Relaxed structures from a DFT study of these cases:
- (tert-butylimido)tris(dimethylamido)tantalum adsorbed on a full inhibitor layer of (dimethylamino)trimethylsilane (bound by SiMe3(NMe2) → SiC5H14N* + ½ H2; 2.0 per nm²) on bare Mo(110)
- the reaction Ta(NtBu)(NMe2)3 → C10H26N4Ta* + H* (by C-H scission; Ta(NtBu)(NMe2)3 = (tert-butylimido)tris(dimethylamido)tantalum) at a full inhibitor layer of (dimethylamino)trimethylsilane (bound by SiMe3(NMe2) → SiC5H14N* + ½ H2; 2.0 per nm²) on bare Mo(110)
- the reaction Ta(NtBu)(NMe2)3 → Ta(NtBu)(NMe2)2* + NMe2* (Ta(NtBu)(NMe2)3 = (tert-butylimido)tris(dimethylamido)tantalum) at a full inhibitor layer of (dimethylamino)trimethylsilane (bound by SiMe3(NMe2) → SiC5H14N* + ½ H2; 2.0 per nm²) on bare Mo(110)
- the reaction [C5H14NSi]* + Ta(NtBu)(NMe2)3 → NMe2* + [C5H14NSi]Ta(NtBu)(NMe2)2* (Ta(NtBu)(NMe2)3 = (tert-butylimido)tris(dimethylamido)tantalum) at a full inhibitor layer of (dimethylamino)trimethylsilane (bound by SiMe3(NMe2) → SiC5H14N* + ½ H2; 2.0 per nm²) on bare Mo(110)
- (tert-butylimido)tris(dimethylamido)tantalum adsorbed on a full inhibitor layer of (dimethylamino)trimethylsilane (bound by SiMe3(NMe2) → SiC5H14N* + ½ H2; 2.0 per nm²), less one molecule per cell, on bare Mo(110)
- the reaction Ta(NtBu)(NMe2)3 → Ta(NtBu)(NMe2)2* + NMe2* (Ta(NtBu)(NMe2)3 = (tert-butylimido)tris(dimethylamido)tantalum) at a full inhibitor layer of (dimethylamino)trimethylsilane (bound by SiMe3(NMe2) → SiC5H14N* + ½ H2; 2.0 per nm²), less one molecule per cell, on bare Mo(110)

They can include metastable forms and reference structures, such as a clean host or a free molecule. Learned potentials proposed many of the starting structures, and made any amorphous part.

A slab (C20H55Mo88N6Si2Ta), relaxed in r2SCAN+rVV10 with the first 44 atoms held:
172
Lattice="12.9631 0 0 -6.1003 11.8623 0 0 0 27.5" pbc="T T F"
Mo 6.482 0 6
Mo 9.15 0.539 6
Mo 11.819 1.078 6
Mo 1.525 1.618 6
Mo 4.194 2.157 6
Mo 6.863 2.696 6
Mo 9.532 3.235 6
Mo -0.762 3.774 6
Mo 1.906 4.314 6
Mo 4.575 4.853 6
Mo 7.244 5.392 6
Mo -3.05 5.931 6
Mo -0.381 6.47 6
Mo 2.288 7.01 6
Mo 4.957 7.549 6
Mo 7.625 8.088 6
Mo -2.669 8.627 6
Mo 0 9.166 6
Mo 2.669 9.706 6
Mo 5.338 10.245 6
Mo -4.957 10.784 6
Mo -2.288 11.323 6
Mo 0 0 8.223
Mo 2.669 0.539 8.223
Mo 5.338 1.078 8.223
Mo 8.007 1.618 8.223
Mo 10.676 2.157 8.223
Mo 0.381 2.696 8.223
Mo 3.05 3.235 8.223
Mo 5.719 3.774 8.223
Mo 8.388 4.314 8.223
Mo -1.906 4.853 8.223
Mo 0.763 5.392 8.223
Mo 3.431 5.931 8.223
Mo 6.1 6.47 8.223
Mo 8.769 7.01 8.223
Mo -1.525 7.549 8.223
Mo 1.144 8.088 8.223
Mo 3.813 8.627 8.223
Mo 6.482 9.166 8.223
Mo -3.813 9.706 8.223
Mo -1.144 10.245 8.223
Mo 1.525 10.784 8.223
Mo 4.194 11.323 8.223
Mo 11.819 1.088 10.445
Mo -0.761 3.768 10.432
Mo 4.57 4.834 10.449
Mo 7.617 8.112 10.436
Mo 6.48 0.002 10.458
Mo 9.136 0.529 10.461
Mo 1.525 1.625 10.469
Mo 4.187 2.138 10.469
Mo 6.868 2.698 10.469
Mo 9.539 3.243 10.463
Mo 1.893 4.306 10.47
Mo 7.247 5.402 10.47
Mo 9.906 5.926 10.453
Mo -0.368 6.473 10.474
Mo 2.309 7.027 10.465
Mo 4.958 7.549 10.451
Mo -2.671 8.624 10.456
Mo 0.019 9.189 10.467
Mo 2.65 9.7 10.47
Mo 5.32 10.231 10.468
Mo -4.946 10.798 10.465
Mo -2.282 11.322 10.455
Mo 6.126 6.444 12.538
Mo -0.003 0.014 12.565
Mo 5.341 1.09 12.588
Mo 8.018 1.666 12.559
Mo 10.682 2.183 12.568
Mo 3.003 3.28 12.631
Mo 5.71 3.771 12.589
Mo -1.952 4.875 12.62
Mo 0.725 5.395 12.555
Mo 3.435 5.909 12.564
Mo 8.799 6.985 12.62
Mo -1.522 7.596 12.555
Mo 6.536 9.158 12.582
Mo -3.804 9.688 12.587
Mo -1.114 10.25 12.56
Mo 4.211 11.313 12.56
Mo 2.653 0.501 12.694
Mo 0.394 2.663 12.671
Mo 8.378 4.31 12.693
Mo 3.869 8.578 12.721
Mo 1.151 8.124 12.757
Mo 1.536 10.786 12.785
C 9.331 5.41 14.416
H 9.201 6.55 14.544
C 1.52 3.126 14.59
H -2.5 5.286 14.583
H 2.603 3.462 14.685
H 4.208 11.438 14.775
H 4.797 0.359 14.93
H 3.613 6.283 14.852
H 9.406 1.08 15.048
N 0.704 7.868 14.979
N 4.259 8.32 14.952
N 2.096 11.201 15.006
H 12.541 0.135 15.108
N 2.712 0.503 15.112
H 0.998 3.966 15.066
H -1.415 7.844 15.126
H -0.677 9.46 15.122
H 5.345 6.516 15.212
H 6.341 8.584 15.221
C 9.452 0.017 15.321
H 4.218 1.999 15.287
H 6.708 3.48 15.308
H -0.028 5.919 15.283
H 1.739 6.047 15.282
Ta 2.357 9.14 15.25
H -2.811 10.341 15.26
H -4.555 10.61 15.345
C 4.335 6.92 15.386
H 5.38 10.062 15.426
C 4.063 0.941 15.509
C -0.549 8.436 15.483
H 6.933 0.943 15.552
C 0.824 6.545 15.598
C 5.389 8.993 15.61
Si 1.474 1.668 15.728
C -3.588 11.006 15.657
H 0.165 11.194 15.857
C 1.076 11.787 15.884
C -0.141 0.762 15.964
H 5.307 4.278 16.027
H 12.015 1.486 16.099
H 10.502 3.156 16.116
C 6.342 3.962 16.224
Si 8.872 5.019 16.211
H 3.6 11.787 16.39
H 8.881 2.55 16.455
H 4.103 6.833 16.457
H 4.251 0.76 16.578
N 7.172 5.099 16.57
H -0.572 8.431 16.582
C 9.584 3.353 16.678
H 0.82 6.624 16.695
H 5.359 8.817 16.695
H -3.521 11.001 16.756
H 12.866 0.128 16.856
H 1.439 11.813 16.919
H 6.312 3.199 17.022
H -3.57 7.343 16.981
H -2.162 6.286 17.057
N 2.369 9.119 17.069
C -3.239 6.334 17.245
C 1.994 2.203 17.457
H 2.896 2.819 17.453
H 9.813 3.311 17.747
H 5.638 5.936 17.724
C 6.712 5.738 17.791
H 1.189 2.806 17.891
H 7.215 6.692 17.948
H 2.161 1.359 18.132
H 9.572 6.192 18.317
C 2.377 9.087 18.501
H 2.534 6.922 18.583
H 4.18 10.286 18.634
H 6.868 5.114 18.687
H 4.09 7.764 18.671
H 0.38 8.261 18.715
H 0.429 10.03 18.653
H 2.685 11.226 18.751
C 3.047 7.795 18.994
C 0.939 9.143 19.036
C 3.166 10.29 19.041
H 3.023 7.731 20.085
H 0.926 9.178 20.129
H 3.229 10.26 20.132

A slab (C10H28Mo88N2Si2), relaxed in r2SCAN+rVV10 with the first 44 atoms held:
130
Lattice="12.9631 0 0 -6.1003 11.8623 0 0 0 25" pbc="T T F"
Mo 6.482 0 6
Mo 9.15 0.539 6
Mo 11.819 1.078 6
Mo 1.525 1.618 6
Mo 4.194 2.157 6
Mo 6.863 2.696 6
Mo 9.532 3.235 6
Mo -0.762 3.774 6
Mo 1.906 4.314 6
Mo 4.575 4.853 6
Mo 7.244 5.392 6
Mo -3.05 5.931 6
Mo -0.381 6.47 6
Mo 2.288 7.01 6
Mo 4.957 7.549 6
Mo 7.625 8.088 6
Mo -2.669 8.627 6
Mo 0 9.166 6
Mo 2.669 9.706 6
Mo 5.338 10.245 6
Mo -4.957 10.784 6
Mo -2.288 11.323 6
Mo 0 0 8.223
Mo 2.669 0.539 8.223
Mo 5.338 1.078 8.223
Mo 8.007 1.618 8.223
Mo 10.676 2.157 8.223
Mo 0.381 2.696 8.223
Mo 3.05 3.235 8.223
Mo 5.719 3.774 8.223
Mo 8.388 4.314 8.223
Mo -1.906 4.853 8.223
Mo 0.763 5.392 8.223
Mo 3.431 5.931 8.223
Mo 6.1 6.47 8.223
Mo 8.769 7.01 8.223
Mo -1.525 7.549 8.223
Mo 1.144 8.088 8.223
Mo 3.813 8.627 8.223
Mo 6.482 9.166 8.223
Mo -3.813 9.706 8.223
Mo -1.144 10.245 8.223
Mo 1.525 10.784 8.223
Mo 4.194 11.323 8.223
Mo -0.756 3.767 10.435
Mo 7.619 8.103 10.441
Mo 6.48 0.004 10.461
Mo 9.143 0.542 10.46
Mo 11.819 1.086 10.465
Mo 1.527 1.621 10.468
Mo 4.191 2.142 10.467
Mo 6.862 2.701 10.46
Mo 9.539 3.239 10.47
Mo 1.902 4.304 10.466
Mo 4.577 4.845 10.455
Mo 7.249 5.398 10.472
Mo 9.906 5.927 10.457
Mo -0.377 6.465 10.474
Mo 2.298 7.012 10.457
Mo 4.96 7.547 10.456
Mo -2.676 8.627 10.465
Mo 0.001 9.17 10.457
Mo 2.672 9.707 10.462
Mo 5.339 10.245 10.455
Mo -4.946 10.799 10.471
Mo -2.289 11.323 10.452
Mo 12.953 0.01 12.591
Mo 5.346 1.075 12.588
Mo 8.018 1.625 12.59
Mo 10.677 2.156 12.582
Mo 3.013 3.294 12.605
Mo 5.709 3.782 12.614
Mo -1.927 4.875 12.615
Mo 0.746 5.419 12.588
Mo 3.432 5.967 12.581
Mo 6.088 6.476 12.596
Mo 8.811 6.988 12.621
Mo -1.467 7.597 12.591
Mo 1.17 8.098 12.615
Mo 3.811 8.642 12.602
Mo 6.49 9.16 12.578
Mo -3.804 9.669 12.598
Mo -1.113 10.222 12.573
Mo 1.534 10.784 12.605
Mo 4.182 11.317 12.591
Mo 2.676 0.499 12.692
Mo 0.4 2.676 12.657
Mo 8.382 4.304 12.655
C 9.391 5.371 14.367
C 1.541 3.161 14.557
H -2.452 5.246 14.588
H 9.252 6.491 14.575
H 2.637 3.448 14.661
H 5.654 3.897 14.936
H 6.004 6.346 15.039
H 6.501 11.832 15.022
H 4.883 0.351 15.056
N 2.77 0.518 15.077
H 1.062 4.018 15.058
H 4.271 2.014 15.235
H -2.696 10.379 15.31
H -4.457 10.589 15.285
C 4.104 0.977 15.525
H 8.82 2.25 15.608
C -3.52 11.022 15.638
Si 1.471 1.654 15.654
C -0.129 0.7 15.813
H 11.99 1.393 15.837
C 6.093 3.839 15.97
Si 8.739 4.725 16.033
H 6.556 2.859 16.072
C 6.413 6.197 16.068
H 10.33 2.898 16.224
N 7.021 4.9 16.217
H 7.125 7.002 16.249
C 9.242 2.957 16.326
H 4.215 0.88 16.613
H 5.228 3.908 16.646
H 5.561 6.316 16.747
H -3.522 11.044 16.738
H 12.836 0.139 16.754
H 9.318 6.869 17.186
H 8.983 2.634 17.338
H -2.323 5.715 17.265
C 9.552 5.811 17.325
C 1.897 2.174 17.41
H 2.779 2.816 17.455
H 1.058 2.747 17.813
H 2.057 1.324 18.078
H 9.241 5.525 18.332

A slab (C20H55Mo88N6Si2Ta), relaxed in r2SCAN+rVV10 with the first 44 atoms held:
172
Lattice="12.9631 0 0 -6.1003 11.8623 0 0 0 27.5" pbc="T T F"
Mo 6.482 0 6
Mo 9.15 0.539 6
Mo 11.819 1.078 6
Mo 1.525 1.618 6
Mo 4.194 2.157 6
Mo 6.863 2.696 6
Mo 9.532 3.235 6
Mo -0.762 3.774 6
Mo 1.906 4.314 6
Mo 4.575 4.853 6
Mo 7.244 5.392 6
Mo -3.05 5.931 6
Mo -0.381 6.47 6
Mo 2.288 7.01 6
Mo 4.957 7.549 6
Mo 7.625 8.088 6
Mo -2.669 8.627 6
Mo 0 9.166 6
Mo 2.669 9.706 6
Mo 5.338 10.245 6
Mo -4.957 10.784 6
Mo -2.288 11.323 6
Mo 0 0 8.223
Mo 2.669 0.539 8.223
Mo 5.338 1.078 8.223
Mo 8.007 1.618 8.223
Mo 10.676 2.157 8.223
Mo 0.381 2.696 8.223
Mo 3.05 3.235 8.223
Mo 5.719 3.774 8.223
Mo 8.388 4.314 8.223
Mo -1.906 4.853 8.223
Mo 0.763 5.392 8.223
Mo 3.431 5.931 8.223
Mo 6.1 6.47 8.223
Mo 8.769 7.01 8.223
Mo -1.525 7.549 8.223
Mo 1.144 8.088 8.223
Mo 3.813 8.627 8.223
Mo 6.482 9.166 8.223
Mo -3.813 9.706 8.223
Mo -1.144 10.245 8.223
Mo 1.525 10.784 8.223
Mo 4.194 11.323 8.223
Mo 6.481 0.018 10.427
Mo -0.765 3.753 10.429
Mo 2.294 7.016 10.445
Mo 4.965 7.541 10.44
Mo 7.597 8.106 10.42
Mo -2.691 8.621 10.449
Mo 9.144 0.542 10.453
Mo 11.806 1.065 10.483
Mo 1.534 1.621 10.467
Mo 4.189 2.145 10.464
Mo 6.875 2.708 10.465
Mo 9.536 3.233 10.464
Mo 1.898 4.309 10.466
Mo 4.567 4.839 10.46
Mo 7.251 5.393 10.47
Mo 9.901 5.934 10.467
Mo -0.382 6.489 10.493
Mo -0.004 9.155 10.484
Mo 2.684 9.707 10.466
Mo 5.329 10.241 10.451
Mo -4.945 10.801 10.457
Mo -2.278 11.324 10.457
Mo 0.768 5.425 12.502
Mo -1.143 10.231 12.535
Mo 0.039 0.009 12.576
Mo 5.373 1.094 12.586
Mo 8.037 1.594 12.583
Mo 10.685 2.165 12.591
Mo 0.377 2.667 12.638
Mo 5.69 3.769 12.586
Mo -1.985 4.835 12.567
Mo 3.442 5.956 12.57
Mo 6.101 6.481 12.559
Mo 8.813 6.98 12.606
Mo 3.815 8.602 12.607
Mo 6.506 9.152 12.556
Mo -3.797 9.676 12.563
Mo 1.548 10.763 12.614
Mo 2.666 0.506 12.699
Mo 2.988 3.253 12.675
Mo 8.295 4.275 12.755
Mo -1.481 7.569 12.752
Mo 1.167 8.202 12.773
Mo 4.218 11.253 12.792
C -2.777 6.375 14.338
H -2.204 5.391 14.515
H 0.105 5.522 14.513
N -0.055 7.671 14.482
C 1.72 3.123 14.592
H 0.59 3.011 14.655
H -1.069 11.539 14.739
H -2.114 7.115 14.822
H 4.951 1.451 14.951
H 1.873 4.135 14.996
N 4.548 11.143 15.033
N 3.081 0.449 15.096
C 0.295 6.418 15.146
H 5.774 9.426 15.058
H -0.525 9.621 15.14
H -3.018 10.204 15.125
H 6.643 10.985 15.052
N 8.246 4.478 15.19
Ta 2.708 10.089 15.176
C 4.534 0.489 15.291
H 8.748 2.48 15.277
H 6.195 4.984 15.3
H 6.852 7.43 15.285
H 11.459 1.199 15.385
H 6.551 3.258 15.426
H 10.138 3.539 15.428
C 5.763 10.451 15.445
H 7.395 0.994 15.519
H 9.707 1.076 15.508
H 1.33 6.435 15.488
H 4.827 6.754 15.475
H 3.306 5.893 15.638
C -0.362 8.626 15.551
H -4.549 10.941 15.629
C 10.63 0.564 15.734
C 9.096 3.404 15.724
C 6.89 4.257 15.72
Si 8.929 6.074 15.659
C -3.471 11.036 15.687
Si 2.338 1.932 15.855
H -0.36 6.223 16.012
C 7.634 7.347 16.041
H -1.263 8.317 16.109
H 8.122 8.326 16.101
N 3.1 8.605 16.117
C 4.099 6.393 16.203
H 4.797 0.363 16.347
H 4.393 3.279 16.295
H 0.466 8.687 16.268
H 5.845 10.414 16.542
C 7.465 0.65 16.556
H 0.228 0.77 16.564
N 1.729 11.114 16.61
H -3.154 10.949 16.737
H 10.708 0.426 16.824
H 9.026 3.334 16.818
H 6.87 4.322 16.82
C 3.622 2.808 16.905
H 4.567 5.655 16.858
H 6.497 0.826 17.04
C 1.009 1.358 17.041
H 7.189 7.126 17.015
C 3.552 7.569 17.012
H 8.194 1.265 17.098
H -2.271 5.213 17.26
C 9.822 5.87 17.308
H 5.514 8.452 17.302
H 1.546 6.763 17.414
H 0.534 2.244 17.473
H 3.109 3.605 17.452
H 4.104 2.159 17.64
H -2.796 6.854 17.64
H 1.422 0.77 17.865
C 4.664 8.143 17.903
C 2.444 7.055 17.953
C 1.478 10.634 17.957
H 9.153 5.489 18.087
H 1.776 9.598 18.057
H 0.409 10.721 18.207
H 4.289 9.013 18.448
H 2.815 6.182 18.497
H 5.001 7.395 18.627
H 2.171 7.806 18.695
H 2.029 11.232 18.699
